DFT results

crystal & system & functional & remark & result \\
\hline
W(NtBu)2(NMe2)2 adsorbed on hydroxylated α-Al2O3(0001), with 15.3 bridging OH per nm² & coverage 0.73 per nm², intact & r²SCAN+rVV10 & - & shortest non-bonded adsorbate H to surface H distance 2.08 Å \\
atomic H adsorbed on β-Si3N4(0001) with 6.0 OH and 6.0 NH per nm² & coverage 0.67 per nm² & r²SCAN+rVV10 & the surface is metastable, as it has a lower form & shortest non-bonded adsorbate H to surface H distance 2.30 Å \\
SiMe4 adsorbed on α-cristobalite SiO2(101) with 2.4 OSiMe3 and 2.4 OH per nm² & coverage 0.61 per nm², intact & r²SCAN+rVV10 & distant slab atoms move, so it may depend on the cell's size; one of several forms of this termination & shortest non-bonded adsorbate H to surface H distance 2.23 Å \\
HfCp(NMe2)3 adsorbed on diamond(100)-(2×1), with one H on each dimer atom & coverage 0.99 per nm², intact & r²SCAN+rVV10 & - & shortest non-bonded adsorbate H to surface H distance 2.04 Å; largest change in hafnium-carbon bond length on adsorption -0.050 Å; largest change in hafnium-nitrogen bond length on adsorption 0.024 Å \\
SiMe3(NHSiMe3) adsorbed on 4H-SiC(0001), with one H on each top Si atom & coverage 0.64 per nm², intact & r²SCAN+rVV10 & - & shortest non-bonded adsorbate H to surface H distance 2.32 Å \\
SiMe4 adsorbed on Si(111), with one CH3 on each top Si atom & coverage 0.87 per nm², intact & r²SCAN+rVV10 & - & shortest non-bonded adsorbate H to surface H distance 2.32 Å \\
Hf(NEt2)4 adsorbed on TiN(111), with a full layer of NH in the places of the next N & coverage 0.68 per nm², intact & r²SCAN+rVV10 & an idealized termination & shortest non-bonded adsorbate H to surface H distance 1.98 Å; largest change in carbon-carbon bond length on adsorption -0.013 Å; largest change in hafnium-nitrogen bond length on adsorption 0.012 Å \\